Calculated properties

* chlorine-passivated Si(111) surface with one Cl per outermost Si atom, surface Si atom (bonded to Cl and 3 Si; 2.1 Å below the surface's top heavy atom; one of 9 alike): r²SCAN+rVV10 bond length Si-Cl 2.06 Å, bond length Si-Si 2.35 Å